r²SCAN+rVV10 predicts that tetragonal Ni<sub>3</sub>P (101) on top of trigonal CaSb<sub>2</sub>O<sub>6</sub> (11-20) has a shortest distance across the interface of 1.57 Å and an interfacial dipole shift of -0.871 eV.

r²SCAN+rVV10 predicts that tetragonal TiAl (110) on top of antiperovskite K<sub>3</sub>OI (100) has a shortest distance across the interface of 1.77 Å and an interfacial dipole shift of 3.55 eV.

r²SCAN+rVV10 gives D03 LaMg<sub>3</sub> (110) on top of cubic BeSe (110) a shortest distance across the interface of 2.77 Å and an interfacial dipole shift of -0.395 eV.

r²SCAN+rVV10 predicts that cubic Mo<sub>3</sub>Si (110) on top of tetragonal AlInP<sub>2</sub> (100) [zincblende (110)] has a shortest distance across the interface of 2.37 Å and an interfacial dipole shift of -0.827 eV.

r²SCAN+rVV10 gives bcc W (110) on top of orthorhombic As<sub>2</sub>SO<sub>6</sub> (001), coincidence cell 2 a shortest distance across the interface of 2.11 Å and an interfacial dipole shift of -0.127 eV.

r²SCAN+rVV10 gives I4/mcm CuAl2(101) on I-42m Cu2CdSnTe4(103) a shortest distance across the interface of 2.50 Å and an interfacial dipole shift of -0.0535 eV.

r²SCAN+rVV10 predicts that bcc Ta (110) on top of rhombohedral IrF<sub>3</sub> (11-20), coincidence cell 3 has a shortest distance across the interface of 2.00 Å and an interfacial dipole shift of -3.65 eV.

r²SCAN+rVV10 predicts that bcc Ta (100) on top of orthorhombic Bi<sub>2</sub>TeO<sub>6</sub> (010) has a shortest distance across the interface of 1.97 Å and an interfacial dipole shift of -2.15 eV.

r²SCAN+rVV10 predicts that fcc Au (111) on top of tetragonal Ba<sub>2</sub>OTe (001) has a shortest distance across the interface of 2.90 Å and an interfacial dipole shift of 2.22 eV.

r²SCAN+rVV10 gives tetragonal FePt (001) on top of cubic ZnAl<sub>2</sub>O<sub>4</sub> (110), coincidence cell 2 a shortest distance across the interface of 2.05 Å and an interfacial dipole shift of 0.252 eV.

r²SCAN+rVV10 gives orthorhombic PtGe (011) on top of hexagonal NiAs (10-11) a shortest distance across the interface of 2.27 Å and a contact potential of 0.174 eV.

r²SCAN+rVV10 predicts that hexagonal Pt<sub>2</sub>Ge (10-11) on top of hexagonal AlN (10-10) has a shortest distance across the interface of 1.91 Å and an interfacial dipole shift of 0.844 eV.

r²SCAN+rVV10 gives fcc Al (100) on top of PbFCl-type BaHBr (001) a shortest distance across the interface of 3.11 Å and an interfacial dipole shift of -0.0962 eV.

r²SCAN+rVV10 predicts that anti-ThCr2Si2-type Gd<sub>2</sub>BiO<sub>2</sub> (001) on top of cubic ZnGa<sub>2</sub>O<sub>4</sub> (100) has a shortest distance across the interface of 2.25 Å.

r²SCAN+rVV10 predicts that tetragonal SnO (001) on top of cubic InP (100) has a shortest distance across the interface of 2.39 Å.

r²SCAN+rVV10 gives cubic HfB<sub>12</sub> (110) on top of β-TeO<sub>3</sub> (01-12) a shortest distance across the interface of 1.34 Å and an interfacial dipole shift of -2.60 eV.

r²SCAN+rVV10 gives α2-Ti<sub>3</sub>Al (0001) on top of SiO<sub>2</sub> (101) [P4<sub>1</sub>2<sub>1</sub>2] a shortest distance across the interface of 1.98 Å and an interfacial dipole shift of -1.75 eV.

r²SCAN+rVV10 gives cubic BaO (100) on top of cubic Cu<sub>3</sub>TaSe<sub>4</sub> (100) a shortest distance across the interface of 1.84 Å.

r²SCAN+rVV10 predicts that fcc Au (111) on top of orthorhombic RbO (011) has a shortest distance across the interface of 3.46 Å and an interfacial dipole shift of 3.51 eV.

r²SCAN+rVV10 predicts that cubic ZrB<sub>12</sub> (110) on top of orthorhombic RuSb<sub>2</sub> (110) has a shortest distance across the interface of 2.20 Å and an interfacial dipole shift of 0.612 eV.

r²SCAN+rVV10 gives cubic LaNi<sub>2</sub> (110) on top of rhombohedral InSe (0001), coincidence cell 2 a shortest distance across the interface of 2.29 Å and an interfacial dipole shift of -2.13 eV.

r²SCAN+rVV10 predicts that pyrochlore Bi<sub>2</sub>Ir<sub>2</sub>O<sub>7</sub> (111) on top of trigonal HfS<sub>2</sub> (0001) has a shortest distance across the interface of 2.45 Å and an interfacial dipole shift of -1.31 eV.

r²SCAN+rVV10 gives tetragonal TaO<sub>2</sub> (110) on top of hexagonal Li<sub>3</sub>P (0001) a shortest distance across the interface of 1.94 Å and an interfacial dipole shift of 2.09 eV.

r²SCAN+rVV10 gives bcc V (110) on top of hexagonal MoS<sub>2</sub> (0001), coincidence cell 2 a shortest distance across the interface of 2.27 Å and an interfacial dipole shift of -0.124 eV.

r²SCAN+rVV10 predicts that P63/mmc Cd(0001) on Pnma SrZnO2(001) has a shortest distance across the interface of 2.35 Å and an interfacial dipole shift of 0.813 eV.

r²SCAN+rVV10 predicts that I-4 Ni3P(110) on P-3m1 Ge2Sb2Te5(0001) has a shortest distance across the interface of 2.52 Å and an interfacial dipole shift of 0.439 eV.

r²SCAN+rVV10 gives hexagonal Ti<sub>2</sub>AlC (0001) on top of SiC (111)A [F-43m], coincidence cell 2 a shortest distance across the interface of 2.20 Å.

r²SCAN+rVV10 predicts that Pnma Co2Si(101) on Fm-3m PbSe(111) has a shortest distance across the interface of 2.27 Å and an interfacial dipole shift of 1.50 eV.

r²SCAN+rVV10 gives cubic Sr<sub>3</sub>SnO (110) on top of rhombohedral BaTiO<sub>3</sub> (11-20) a shortest distance across the interface of 2.49 Å and an interfacial dipole shift of -1.53 eV.

r²SCAN+rVV10 gives tetragonal FePd (001) on top of palmierite-type Ba<sub>3</sub>P<sub>2</sub>O<sub>8</sub> (01-15) a shortest distance across the interface of 2.06 Å and an interfacial dipole shift of 1.93 eV.

r²SCAN+rVV10 gives bcc Ta (110) on top of orthorhombic LaGaO<sub>3</sub> (100) a shortest distance across the interface of 2.09 Å and an interfacial dipole shift of 1.85 eV.

r²SCAN+rVV10 gives fluorite-type PrH<sub>2</sub> (111) on top of rhombohedral KPrTe<sub>2</sub> (10-14) a shortest distance across the interface of 2.42 Å and an interfacial dipole shift of -0.363 eV.